Simulation summary

HSE06 run on BaPt2As (I-42d) (remark: doubtful) finished: volume per atom = 27.8 Å³/atom